Computed values

We ran CCSD(T)//ωB97X-D3(BJ) on gaseous Ni(CO)2(CNMe) (name: dicarbonyl(methyl isocyanide)nickel) (remark: not checked against measurements) and found that its EA_v is 0.13 eV, its electron affinity (adiabatic) is 0.57 eV and its E(neutral) − E(anion) at the anion's equilibrium geometry is 1.04 eV.

When the reaction Hf(NH3)Cp2* → Hf(NH2)Cp2* + H* on Hf/N-terminated HfN(100) is calculated with harmonic transition-state theory on r2SCAN+rVV10//rev-vdW-DF2 (remark: the same calculation in rev-vdW-DF2 missed its lab check on barriers; the barrier may be far too high, as the path may not begin at the reactant's lowest pose; DFT didn't follow the whole path), the log10(k_f/s⁻¹) at 200 °C is -0.2, the log10(k_f/s⁻¹) at 300 °C is 2.2, the log10(k_f/s⁻¹) at 400 °C is 3.8 and the log10 of the reverse rate coefficient in s⁻¹ per surface site at 300 °C, for unit coverages of the reacting species is -12.2.

When a single Ru atom adsorbed at a close-packed step of V(110) is calculated with r2SCAN+rVV10 (remark: this method missed its lab check on barriers; the program warned about an electronic state), the hopping activation energy along the base of the step is 0.442 eV.

When an ordered monolayer of the phosphonic acid C7H9O3P (R-PO(OH)2 → RPO3H* + H*, R = benzyl, H* on a surface anion) on bare rutile TiO₂(110) is calculated with r2SCAN+rVV10 on rev-vdW-DF2 geometries (remark: this kind of calculation missed its lab check; sensitive to the slab's thickness; at one density or more, not every molecule is bonded to the surface; at one density or more, protons moved, so the layer isn't quite the equation's product), the most favourable monolayer density in terms of energy per molecule (of 2.61, 3.49 and 5.23) is 2.61 molecules/nm².

We ran rev-vdW-DF2 on an ordered monolayer of the aminosilane C16H37NSi (O-H* + R-SiMe2(NMe2) → O-SiMe2R* + HNMe2, R = dodecyl) on 4H-SiC(0001), with one OH on each top Si atom (3.05 molecules per nm², 1 per cell) (remark: this kind of calculation missed its lab check; on the hexagonally stacked one of this polytype's two terraces; such changes were mostly too negative; the uncoated slab has two close forms, which differ in work function; the reference surface relaxed to a lower form) and found that its coating-induced work function change Δφ from the vacuum level shift under flat-band conditions is -0.42 eV.

When the reaction SiH4(g) → SiH3* + H* (dissociative adsorption; SiH3 goes to the Ga atom and H to the Sb atom) at two bonded surface atoms (bare Ga and bare Sb) on GaSb(110) clean surface (1.58 nm² supercell) is calculated with r2SCAN+rVV10, the TS distance between the Si and Ga atoms that become bonded is 2.52 Å, the TS distance between the H and Sb atoms that become bonded is 2.12 Å, the TS bond length of the Si–H bond that is cleaved is 2.00 Å and the lower bound on ν_imag at the transition state is 648 cm-1.

When solid La(C5HMe4)3 (C5HMe4 has SMILES Cc1c(C)c(C)[cH-]c1C) (molecular crystal, SG R-3, 2 f.u./primitive cell, hypothetical packing modeled on the Ce analog) is calculated with rev-vdW-DF2 (remark: this method missed its lab check on differences between like compounds), the vibrational zero-point energy of the vapour relative to the solid is -3.3 kJ mol⁻¹.

When an ordered monolayer of the carboxylic acid C13H26O2 (R-COOH → RCOO* + ½ H2, R = dodecyl) on clean ZrN(100) (coverage 3.82 molecules nm⁻², 2 per surface cell) is calculated with rev-vdW-DF2 (remark: this kind of calculation missed its lab check; such tilts were far too large), the tail tilt ⟨θ⟩ from the surface normal is 47 deg.